Calculations on TlPbGaH6 in P3m1 with PET-MAD-S 1.6 (machine-learned potential) (remark: without LO-TO splitting) yield a highest zone-center phonon frequency of 1538 cm⁻¹.
With HISS, we obtain for Al3In5 in Amm2 a calculated band gap of 0.00 eV.
With DD-RSH-CAM, we obtain for Zn3AsCl2I in Pm a calculated smallest direct gap of 3.019 eV.
Calculations on ZnCdSSe in Cm (-0.5% biaxial strain in the (001) plane) with r²SCAN yield a longest distance from S to its first shell of neighbours of 2.542 Å and a strain normal to the (001) plane of 0.526 %.
Calculations on Ta3PdZn2 in P4/mmm with PET-OMat-S (machine-learned potential) (remark: without LO-TO splitting) yield a highest zone-center phonon frequency of 220 cm⁻¹.
With EAM (force field), we obtain for TaPtAl in Imma (remark: without LO-TO splitting) a highest zone-center phonon frequency of 414 cm⁻¹.
With PBEsol, we obtain for Al5P2As3 in R3m a volume of 21.9 Å³ per atom.
With PBEsol, we obtain for Ru4PtNi in Cmmm a density of states within about 0.2 eV of the Fermi level of 0.977 states/eV per atom, a shear modulus (Hill average) of 169.8 GPa, a Young's modulus (Hill average) of 428.9 GPa, a Poisson's ratio (Hill average) of 0.263, a longitudinal speed of sound in a polycrystal of 6.195 km/s and a transverse speed of sound in a polycrystal of 3.513 km/s.